WC predicts that Zr<sub>2</sub>PdZn [Fm-3m] has a near-Fermi-level density of states (DOS, window half-width ≈ 0.2 eV) of 1.375 states/eV per atom and an average Fermi velocity of 2.762 10⁵ m/s.
r2SCAN gives PuNTe [P4/nmm] a near-Fermi-level density of states (DOS, window half-width ≈ 0.2 eV) of 0.574 states/eV per atom, a spin polarisation in the vicinity of the Fermi level of 45.87 % and a highest spin moment of any atom of 4.027 Bohr magnetons.
LDA predicts that Ba<sub>4</sub>Fe [Pm-3m] has a near-Fermi-level density of states (DOS, window half-width ≈ 0.2 eV) of 1.505 states/eV per atom, a spin polarisation in the vicinity of the Fermi level of -42.35 % and a highest spin moment of any atom of 2.435 Bohr magnetons.
BLYP gives Zr<sub>2</sub>MoSb [P4/mmm] a near-Fermi-level density of states (DOS, window half-width ≈ 0.2 eV) of 0.666 states/eV per atom and an average Fermi velocity of 4.247 10⁵ m/s.
vdW-DF-cx predicts that Y2TiCoSi2 [P-4m2] has a near-Fermi-level density of states (DOS, window half-width ≈ 0.2 eV) of 1.001 states/eV per atom, a spin polarisation in the vicinity of the Fermi level of 9.13 % and a highest spin moment of any atom of 0.296 Bohr magnetons.
optB86b-vdW gives MnRh<sub>2</sub>In [P4/mmm] (-1% biaxial strain in the (001) plane) a near-Fermi-level density of states (DOS, window half-width ≈ 0.2 eV) of 0.618 states/eV per atom, an average Fermi velocity of 2.532 10⁵ m/s, a spin polarisation in the vicinity of the Fermi level of 70.61 %, a highest spin moment of any atom of 3.495 Bohr magnetons, a strain energy per atom of 2.246 meV per atom and a mean in-plane stress σ<sub>∥</sub> (positive = tensile) of -2.361 GPa.
r2SCAN+rVV10 predicts that RuAu2O5 [I4mm] has a near-Fermi-level density of states (DOS, window half-width ≈ 0.2 eV) of 0.221 states/eV per atom.
PBEsol predicts that V<sub>5</sub>Pd [C2/m] (-0.75% biaxial strain in the (001) plane) has a near-Fermi-level density of states (DOS, window half-width ≈ 0.2 eV) of 0.894 states/eV per atom, a strain energy per atom of 1.463 meV per atom and a mean in-plane stress σ<sub>∥</sub> (positive = tensile) of -2.440 GPa.
r2SCAN predicts that InBi [P-6m2] (+2% uniaxial strain along [0001], other dimensions held) (remark: doubtful: the k-mesh, or the interpolation on it, may be too coarse) has a near-Fermi-level density of states (DOS, window half-width ≈ 0.2 eV) of 0.513 states/eV per atom, a strain energy per atom of 2.262 meV per atom and a uniaxial stress σ (positive in tension) of 1.295 GPa.
LDA gives SrPdPt<sub>2</sub>O<sub>6</sub> [Cmmm] a near-Fermi-level density of states (DOS, window half-width ≈ 0.2 eV) of 0.140 states/eV per atom.
PBEsol predicts that Ca<sub>2</sub>Au<sub>2</sub>Ga<sub>3</sub>Al [Cm] (+3.6% uniaxial strain along [100], other dimensions held) has a near-Fermi-level density of states (DOS, window half-width ≈ 0.2 eV) of 0.302 states/eV per atom, a strain energy per atom of 9.527 meV per atom and a uniaxial stress σ (positive in tension) of 4.238 GPa.
HSE06 gives In<sub>2</sub>BSbAs<sub>2</sub> [Imm2] (-1% uniaxial strain along [100]) a near-Fermi-level density of states (DOS, window half-width ≈ 0.2 eV) of 0.050 states/eV per atom.
LDA gives Al<sub>2</sub>Co<sub>5</sub>Ni [I4/mmm] (on the lattice of Fe2Co5Ni) a near-Fermi-level density of states (DOS, window half-width ≈ 0.2 eV) of 1.486 states/eV per atom, a spin polarisation in the vicinity of the Fermi level of -24.04 % and a highest spin moment of any atom of 0.528 Bohr magnetons.
PBEsol predicts that SrCaIrRh<sub>3</sub> [R3m] (+2% biaxial strain in the (11-20) plane) has a near-Fermi-level density of states (DOS, window half-width ≈ 0.2 eV) of 1.113 states/eV per atom, a strain energy per atom of 10.15 meV per atom and a mean in-plane stress σ<sub>∥</sub> (positive = tensile) of 4.283 GPa.
MS-B86bl predicts that In<sub>3</sub>As<sub>2</sub>Sb [P-3m1] (-1.2% uniaxial strain along [0001]) has a near-Fermi-level density of states (DOS, window half-width ≈ 0.2 eV) of 0.471 states/eV per atom.
rMGGAC gives BaWP3 [C2/m] a near-Fermi-level density of states (DOS, window half-width ≈ 0.2 eV) of 0.282 states/eV per atom.
r2SCAN predicts that TiCo<sub>4</sub>Ge<sub>3</sub> [I4/mmm] (at 9 GPa) has a near-Fermi-level density of states (DOS, window half-width ≈ 0.2 eV) of 0.246 states/eV per atom, a spin polarisation in the vicinity of the Fermi level of 77.20 % and a highest spin moment of any atom of 1.044 Bohr magnetons.
HSE06 predicts that Mg<sub>2</sub>ZrRh<sub>4</sub>Ge [P4/mmm] has a near-Fermi-level density of states (DOS, window half-width ≈ 0.2 eV) of 0.180 states/eV per atom, a G<sub>H</sub> of 77.84 GPa, an isotropic Young's modulus in the Voigt–Reuss–Hill (VRH) scheme of 203.4 GPa, a C11 of 274.7 GPa, a C12 of 112.7 GPa and a C13 of 138.6 GPa.
r2SCAN gives NbRhAuZn [I-4m2] a near-Fermi-level density of states (DOS, window half-width ≈ 0.2 eV) of 0.878 states/eV per atom and an average Fermi velocity of 2.514 10⁵ m/s.
LDA predicts that SrPtMnGe<sub>2</sub> [I-4m2] has a near-Fermi-level density of states (DOS, window half-width ≈ 0.2 eV) of 0.807 states/eV per atom, a spin polarisation in the vicinity of the Fermi level of -35.49 % and a highest spin moment of any atom of 1.780 Bohr magnetons.
PBEsol gives Hf4C2TeSe [P-6m2] a near-Fermi-level density of states (DOS, window half-width ≈ 0.2 eV) of 0.193 states/eV per atom, a G<sub>H</sub> of 115.2 GPa, an isotropic Young's modulus in the Voigt–Reuss–Hill (VRH) scheme of 280.0 GPa, a C11 of 294.5 GPa, a C12 of 82.51 GPa and a C13 of 102.7 GPa.
r2SCAN predicts that TaCu5 [P-62m] (+3% uniaxial strain along [0001], other dimensions held) has a near-Fermi-level density of states (DOS, window half-width ≈ 0.2 eV) of 0.371 states/eV per atom and a uniaxial stress σ (positive in tension) of 7.800 GPa.
optB88-vdW predicts that CuAu-I-type MnRh (on the lattice of VRh) has a near-Fermi-level density of states (DOS, window half-width ≈ 0.2 eV) of 1.462 states/eV per atom, an average Fermi velocity of 3.489 10⁵ m/s, a spin polarisation in the vicinity of the Fermi level of 12.78 % and a highest spin moment of any atom of 2.861 Bohr magnetons. When unstrained MnRh (tetragonal CuAu (L1_0) type, P4/mmm) is measured, the ordered moment is 2.3 μB (for Mn, 77 K, neutron diffraction).
GAM gives rock-salt InP [Fm-3m] (+1.6% uniaxial strain along [110]) a near-Fermi-level density of states (DOS, window half-width ≈ 0.2 eV) of 0.588 states/eV per atom, an average Fermi velocity of 5.937 10⁵ m/s, a strain energy per atom of 1.735 meV per atom and a uniaxial stress σ (positive in tension) of 1.466 GPa.
r2SCAN predicts that V<sub>3</sub>NiS<sub>6</sub> [R-3] has a near-Fermi-level density of states (DOS, window half-width ≈ 0.2 eV) of 0.843 states/eV per atom, a spin polarisation in the vicinity of the Fermi level of 66.94 % and a highest spin moment of any atom of 1.821 Bohr magnetons.
HSE06 predicts that BaCd<sub>2</sub>Pd [Cmcm] (remark: doubtful: the k-mesh, or the interpolation on it, may be too coarse) has a near-Fermi-level density of states (DOS, window half-width ≈ 0.2 eV) of 0.456 states/eV per atom.
PBEsol predicts that TiTaGaC [P-3m1] (on the lattice of HfTaGaC) has a near-Fermi-level density of states (DOS, window half-width ≈ 0.2 eV) of 0.332 states/eV per atom.
PBEsol+D3 gives CdSnAs2 [Cm] (on the lattice of HgSnAs2) a near-Fermi-level density of states (DOS, window half-width ≈ 0.2 eV) of 0.192 states/eV per atom and an average Fermi velocity of 3.627 10⁵ m/s.
PBEsol predicts that CoPd<sub>4</sub>Ni<sub>2</sub>Au [P4mm] has a near-Fermi-level density of states (DOS, window half-width ≈ 0.2 eV) of 1.236 states/eV per atom, a spin polarisation in the vicinity of the Fermi level of -70.39 % and a highest spin moment of any atom of 2.020 Bohr magnetons.
PBEsol gives Y2Au3Si [Pmm2] (+0.5% biaxial strain in the (100) plane) a near-Fermi-level density of states (DOS, window half-width ≈ 0.2 eV) of 0.466 states/eV per atom and a mean in-plane stress σ<sub>∥</sub> (positive = tensile) of 1.288 GPa.
SOGGA predicts that Zr<sub>2</sub>CdAl [P4/mmm] (on the lattice of Zr2ZnAl) has a near-Fermi-level density of states (DOS, window half-width ≈ 0.2 eV) of 0.801 states/eV per atom and an average Fermi velocity of 3.535 10⁵ m/s.
LDA predicts that Ta<sub>3</sub>Mo<sub>5</sub> [R32] has a near-Fermi-level density of states (DOS, window half-width ≈ 0.2 eV) of 0.839 states/eV per atom.